Calculated properties

r2SCAN predicts that Bi substituting for Se (site 2 of 8) in V9Se8 [P1] (1 in 16) has a substitution energy of 2.43 eV.

HSE06 predicts that Al substituting for Zn in MgAuZn2 [I4/mmm] (1 in 16) has a substitution energy of 0.31 eV.